Calculated properties

Ca₅PdGa₂ intermetallic (I4/mcm, tetragonal) / r2SCAN meta-GGA (remark: metallic, and in good metals electrons carry most of the heat) / ratio of bulk modulus to shear modulus 3.32 / longitudinal sound velocity vL 3.89 km/s / vt 1.80 km/s / average acoustic velocity 2.03 km/s / Debye temperature 199 K / theoretical minimum κL 0.45 W/(m·K)